Computed values

formula; space group; functional; electronic density of states near the Fermi level (within about 0.2 eV) [states/eV per atom]
BaHfGe2Cl; Cc; DFT (PBE); 0.382